{"compound": "BaHAt", "space_group": "#129", "system": "neutral H-site vacancy, 24-atom cell, from the pure elements", "method": "MS1", "formation enthalpy [eV]": 1.2}